[PBEsol] Bi 4-mer on clean Si(100) reconstructed p(2×2) with buckled dimers, unreacted on the surface (remark: the same calculation in r2SCAN+rVV10 missed its lab check): E_upright/heaped − E_flat = 0.70 eV
[r2SCAN+rVV10] Fe cluster with 3 atoms on Cu(111), unreacted on the surface (remark: this method missed its lab check): E_upright/heaped − E_flat = 1.45 eV